DFT results

Q: What does r2SCAN give for ReIrSi3 in Pcca?
A: The density is 10.76 g/cm³, the energy above competing phases is 43 meV/atom and the cohesive energy is 6.24 eV/atom.

Q: What does r2SCAN+rVV10 give for Bi2TeCl in R-3m?
A: The volume is 34.1 Å³/atom.

Q: What does HSE06 give for NaBrF2 in I-42d?
A: The calculated least direct gap is 4.16 eV.

Q: What does r2SCAN give for BaCd2P2 in P63/mmc?
A: The volume is 25.7 Å³/atom.

Task: estimate the r2SCAN result for CaZnPb in P63/mmc.
Answer: density 6.62 g/cm³, cohesive energy 2.57 eV/atom and states at Fermi level 0.08 per eV per atom

Q: What does r2SCAN give for Li2SnO3 in C2/m?
A: The energy of formation is -2.06 eV/atom.

Task: estimate the r2SCAN result for α-Zr2N2S.
Answer: density 5.52 g/cm³, energy above competing phases 11 meV/atom and cohesive energy 6.75 eV/atom

Q: What does r2SCAN give for Li4SiBr8 in P-42m?
A: The density is 3.34 g/cm³ and the cohesive energy is 3.05 eV/atom.

Q: What does r2SCAN+rVV10 give for CaIn2Te2I2 in P3m1?
A: The energy of formation is -1.04 eV/atom.

Q: What does r2SCANh give for Mg2ZnBeSe4 in I-4?
A: The energy of formation is -1.19 eV/atom.

Q: What does r2SCAN+U give for Cr2VWO8 in Immm?
A: The energy of formation is -2.35 eV/atom.

Q: What does r2SCAN+rVV10, from the Fermi surface give for Ta5WTe2 in P4mm?
A: The mean plasma frequency is 2.62 eV.